aqueous cleavage of the Si-F bond of Si(OSiH3)3-F (a cluster model of fluorinated SiO2) by water, associative route in pure H₂O, 3 explicit waters in addition to the reactants by r²SCAN-D4/SMD//B3LYP-D4 (remark: this method missed its lab check; the change with temperature is unreliable) -> log10 of the Eyring rate per bond in s⁻¹ (80 °C, in pure water) 3.1, log10 of the Eyring rate per bond in s⁻¹ (160 °C, in pure water) 3.0
NH4⁺-assisted Ta–O cleavage by aqueous HF2⁻ in the TaO(OH)2-OTaO(OH)2 model of Ta2O5, 3 additional explicit water molecules, 1 M preassociated etchant, incoming ligand binds to the metal first by LC-ωPBE-D3(BJ)/SMD//B3LYP-D4 (remark: this method missed its lab check; the change with temperature is unreliable; rough, as its top isn't a saddle; the metal has fewer neighbors than in many solids, so may react far more easily than its film; the metal may hold too few waters; ωB97M-V's barriers on metals are below measured ones; forms with a further bridge, which can be much lower, were left out) -> log10 of the Eyring rate per bond in s⁻¹ (80 °C, 1 mol/L of preassociated etchant) 2.5
Ge–Si oxidation by HO2⁻(aq) in SiGe modeled as the GeHF2-SiH3 cluster, with 3 extra water molecules treated explicitly, 1 mol L⁻¹ etchant, oxidation via a multistep mechanism by ωB97M-V/C-PCM//B3LYP-D4 (remark: this method missed its lab check; the change with temperature is unreliable; ωB97M-V's barriers for Ge and SiGe are far above those from measured etch rates) -> log10 of the Eyring rate per bond in s⁻¹ (80 °C, 1 mol/L of etchant) 4.3
Si-O scission by HF(aq) in Si(OH)3-OSn(OH)3 (Sn silicate cluster), 1 M etchant, 3 more waters treated explicitly, associative channel by ωB97M-V/C-PCM//B3LYP-D4 (remark: this method missed its lab check; the change with temperature is unreliable; the metal has fewer neighbors than in many solids, so may react far more easily than its film; the metal may hold too few waters; forms with a further bridge, which can be much lower, were left out) -> log10 of the Eyring rate per bond in s⁻¹ (80 °C, 1 mol/L of etchant) 4.7
aqueous Si-O scission with HF2⁻ as the etching species (Si(OH)3-OSiH3 cluster for SiO2), 1 M etchant, 3 more waters treated explicitly, associative channel by LC-ωPBE-D3(BJ)/SMD//B3LYP-D4 (remark: this method missed its lab check; the change with temperature is unreliable) -> log10 of the Eyring rate per bond in s⁻¹ (80 °C, 1 mol/L of etchant) 3.6
the aqueous cleavage of the Ge-Ge bond of Ge(GeH3)(OH)2-GeH3 (a cluster model of germanium) by HF with HCl, 3 further explicit waters, etchant at 1 mol/L, its parts already together, associative path by LC-ωPBE-D3(BJ)/SMD//B3LYP-D4 (remark: this method missed its lab check; the change with temperature is unreliable; ωB97M-V's barriers for Ge and SiGe are far above those from measured etch rates) -> log10 of the Eyring rate per bond in s⁻¹ (80 °C, 1 mol/L of preassociated etchant) -12.1
wet-chemical oxidation of the silicon–germanium bond in Si(OH)3–GeH3 (SiGe cluster model) by aqueous peracetic acid, with 3 extra water molecules treated explicitly, 1 mol L⁻¹ etchant, oxidation via a multistep mechanism by LC-ωPBE-D3(BJ)/SMD//B3LYP-D4 (remark: this method missed its lab check; the change with temperature is unreliable; ωB97M-V's barriers for Ge and SiGe are far above those from measured etch rates) -> log10 of the Eyring rate per bond in s⁻¹ (80 °C, 1 mol/L of etchant) -2.3
reaction of HF2⁻ with Ge(GeH3)F2-H (a germanium cluster model) in water that breaks the Ge–H bond, 1 M etchant, 3 more waters treated explicitly, associative channel by r²SCAN-D4/SMD//B3LYP-D4 (remark: this method missed its lab check; the change with temperature is unreliable; ωB97M-V's barriers for Ge and SiGe are far above those from measured etch rates) -> log10 of the Eyring rate per bond in s⁻¹ (80 °C, 1 mol/L of etchant) 0.2
the aqueous cleavage of the Si-N bond of Si(NHSiH3)2(OH)-NHSiH3 (a cluster model of silicon nitride) by HF with HCl, 3 further explicit waters, etchant at 1 mol/L, its parts already together, associative path by ωB97M-V/C-PCM//B3LYP-D4 (remark: this method missed its lab check; the change with temperature is unreliable; ωB97M-V's Si-N barriers are far below those from measured etch rates) -> log10 of the Eyring rate per bond in s⁻¹ (80 °C, 1 mol/L of preassociated etchant) 5.8
the aqueous cleavage of the Si-O bond of Si(CH3)3-OSi(OH)3 (a cluster model of a silylated oxide or low-k film) by H2O2 (keeping its O-O bond), 3 further explicit waters, etchant at 1 mol/L, associative path by ωB97M-V/C-PCM//B3LYP-D4 (remark: this method missed its lab check; the change with temperature is unreliable) -> log10 of the Eyring rate per bond in s⁻¹ (80 °C, 1 mol/L of etchant) -11.7
aqueous-phase reaction of HF with Si(OH)3-SiH2OH (Si cluster model) that breaks the Si-Si bond, 1 M etchant, 3 more waters treated explicitly, associative channel by ωB97M-V/C-PCM//B3LYP-D4 (remark: this method missed its lab check; the change with temperature is unreliable) -> log10 of the Eyring rate per bond in s⁻¹ (80 °C, 1 mol/L of etchant) -1.4
aqueous cleavage of the Si-N bond of Si(NHSiH3)2F-NHSiH3 (a cluster model of silicon nitride) by water (helped by NH4⁺), 1 M etchant, 3 more waters treated explicitly, associative channel by PBE0-D3(BJ)/SMD//B3LYP-D4 (remark: this method missed its lab check; the change with temperature is unreliable; ωB97M-V's Si-N barriers are far below those from measured etch rates) -> log10 of the Eyring rate per bond in s⁻¹ (80 °C, 1 mol/L of etchant) 0.9
aqueous-phase reaction of H2F3⁻ with GeH2(GeH3)-GeH3 (Ge cluster model) that breaks the Ge-Ge bond, 3 additional explicit water molecules, 1 M etchant, direct pathway without adduct formation by r²SCAN-D4/SMD//B3LYP-D4 (remark: this method missed its lab check; the change with temperature is unreliable; ωB97M-V's barriers for Ge and SiGe are far above those from measured etch rates) -> log10 of the Eyring rate per bond in s⁻¹ (80 °C, 1 mol/L of etchant) -9.4
reaction of F⁻(aq) with the low-k SiOCH model cluster Si(CH3)2(OH)-OSiH3 that breaks the Si–O bond, 1 M etchant, 3 more waters treated explicitly, associative channel by DLPNO-CCSD(T)/CBS//B3LYP-D4 plus ωB97M-V/SMD solvation (remark: this method missed its lab check; the change with temperature is unreliable) -> log10 of the Eyring rate per bond in s⁻¹ (80 °C, 1 mol/L of etchant) -1.0
aqueous-phase Si–O bond scission by HF in the Si model cluster Si(SiH3)3-OH, 1 M etchant, 3 more waters treated explicitly, associative channel by LC-ωPBE-D3(BJ)/SMD//B3LYP-D4 (remark: this method missed its lab check; the change with temperature is unreliable) -> log10 of the Eyring rate per bond in s⁻¹ (80 °C, 1 mol/L of etchant) 0.8
Al–N bond cleavage in Al(OH)2(H2O)-NHAl(OH)2(H2O) (a cluster model of AlN) by HF together with H3O⁺ in aqueous solution, 3 additional explicit water molecules, 1 M preassociated etchant, incoming ligand binds to the metal first by ωB97M-V/C-PCM//B3LYP-D4 (remark: this method missed its lab check; the change with temperature is unreliable; the metal has fewer neighbors than in many solids, so may react far more easily than its film; the metal may hold too few waters; ωB97M-V's barriers on metals are below measured ones; forms with a further bridge, which can be much lower, were left out) -> log10 of the Eyring rate per bond in s⁻¹ (80 °C, 1 mol/L of preassociated etchant) 1.2